Fe substituting for Mn (next to 8 Mn) in cubic Mn3Ga (Fm-3m) (1 in 24) was studied in MACE-MPA-0 (machine-learned potential) (remark: not the ground state), where its substitution energy equals -0.14 eV.
Within DFT-PBEsol, a (110)-oriented film of FePt (thickness ≈ 8 Å) is found to have a net spin moment of 1.71 μ_B/atom.
The neutral oxygen vacancy (VO) (next to 1 Cu and 3 Ga) in Cu2GaInO4 (P-3m1) (periodic cell with 32 atoms) was studied in DFT-PBEsol, where its average displacement of first-nearest-neighbor atoms away from the defect site equals -0.085 Å and its maximum host-atom displacement Δr_max equals 0.495 Å.
Tellurium-site arsenic (AsTe) in HgSTeZn (Pmm2) (substituted fraction x = 1/8) was studied in DFT (LDA), where its substitution energy equals 0.76 eV.
the (010) As2GaIn surface (Cm) (6.2 Å slab) was studied in DFT-PBE, where its E_vac − E_CBM equals 4.51 eV.
Within HSE06@PBE, a nanosheet of GaInSe2 (P-3m1) (1 ML) is found to have a calculated E_gap of 2.35 eV.
the (0001) beta-N4Si3 surface (P63/m) (7.3 Å slab) was studied in HSEsol, where its calculated E_gap equals 3.22 eV. Experimentally, bulk N4Si3 (amorphous) has a band gap of 5.0 eV (approximate value).
The (11-20) surface of ScCuTe2 (P3m1) (4.2 Å film) was studied in DFT-r2SCAN, where its E_vac − E_CBM equals 3.94 eV.
Within DFT-PBE, the (001) Al4Ti surface (Immm) (7.0 Å slab) is found to have a DOS within ~0.2 eV of E_F of 1.039 states/eV per atom.
Iron-site nickel (NiFe) in FeKTe2 (C2/c) (doped at 1 in 8, biaxially strained by +3% in the (010) plane) was studied in DFT-PBE, where its substitution energy equals 0.30 eV.
Within PET-OMat-S (machine-learned potential), a neutral indium-on-potassium antisite (InK) in Br2InK (P-3m1) (36-atom supercell, referenced to the pure elements) is found to have a formation energy of 2.11 eV.
The neutral oxygen self-interstitial (O_i) in O4SrW (C2/c) (24-atom supercell, referenced to the pure elements) was studied in DFT-r2SCAN, where its formation energy equals 1.37 eV.
The (11-20) surface of anti-CdCl2-type Cs2O (R-3m) (4.1 Å film) was studied in DFT-r2SCAN, where its surface energy γ equals 0.16 J/m2.
A nanosheet of PtS2Se2Zr (Pm) (2 layers thick) was studied in r2SCAN+D3(BJ) (remark: doubtful), where its E_vac − E_CBM equals 4.96 eV.
A neutral magnesium-on-iodine antisite (MgI) in a sheet of I2Mg (periodic cell with 36 atoms) was studied in DFT-HSE06, where its E_vac − E_CBM equals 2.81 eV.
Within DFT-PBEsol, antimony-site silicon (SiSb) (next to 1 Ga and 3 In) in Ga2InSb3 (P3m1) (Si doping level: 8.33%) is found to have a calculated ε(lowest unoccupied) − ε(highest occupied) of 0.000 eV.
The (001) surface of CoNiSi2 (P21) (8.8 Å film) was studied in DFT-PBEsol, where its surface energy γ equals 1.54 J/m2.
The neutral germanium vacancy (VGe) in GeN4Si2 (P21/m) (28-atom supercell, referenced to the pure elements) was studied in PET-OMat-S (machine-learned potential), where its formation energy equals 8.79 eV.
Within vdW-DF-cx, MoSSe (P-3m1) is found to have a calculated smallest direct gap of 1.601 eV.
Within PET-OMAD-S (machine-learned potential), the (001) NbPdSi surface (Pnma) (11.1 Å slab) is found to have a surface energy γ of 2.34 J/m2.
the (001) beta-NOTa surface (P21/c) (7.7 Å slab) was studied in HSE06@PBE, where its calculated E_gap equals 3.17 eV. Measurements on bulk NOTa (P21/c) find a band gap of 2.4 eV (powder, metal-loaded photocatalyst).
Within GLLB-SC, Cd3SSe2TeZn (Cm) is found to have an effective mass of electrons of 0.12 m0.
Within PBE+D3(BJ), a sheet of Bi3SbTe6 (Pm) (1 layer) is found to have a VBM depth below vacuum of 5.20 eV.
Within r2SCAN+D4, the (001) cubic Na3SbSe4 surface (14.8 Å slab) is found to have a VBM depth below vacuum of 5.96 eV.
Within SevenNet-0 (machine-learned potential), GeNiPt5Si5 (Pm) is found to have a bulk elastic modulus of 123 GPa.
Within DFT-PBEsol, the (0001) CoNi3 surface (P63/mmc) (6.0 Å slab) is found to have a net spin moment of 0.99 μ_B/atom.
Within DFT-HSE06, a nanosheet of MoSe3Te3W2 (remark: doubtful) is found to have a VBM depth below vacuum of 5.40 eV.
Within DFT (LDA), the (111) CdMg3 surface (Pm-3m) (10.0 Å slab) is found to have a surface energy γ of 0.63 J/m2.
A nanosheet of Br8CaCd2Sr was studied in DFT-PBE, where its E_vac − E_CBM equals 4.15 eV.
Within DFT-r2SCAN, a neutral Zn vacancy (site 5 of 5) in Mg3Zn5S8 (Pm) (32-atom cell) is found to have an average displacement of first-nearest-neighbor atoms away from the defect site of 0.097 Å and a maximum host-atom displacement Δr_max of 0.204 Å.
The neutral silicon self-interstitial (Si_i) in tetragonal Pt2Si (periodic cell with 24 atoms) was studied in DFT-PBEsol, where its maximum host-atom displacement Δr_max equals 0.140 Å.
Within DFT-PBEsol, CN3Zr4 (C2/m) (remark: without LO-TO splitting) is found to have a highest Γ-point phonon frequency of 598 cm-1.